Calculated properties

compound; symmetry; theory; density [g/cm³]; energy above competing phases [meV/atom]; cohesive energy [eV/atom]
Cd2Si2SbAs3; P2221, orthorhombic; r2SCAN+rVV10; 5.18; 36; 3.15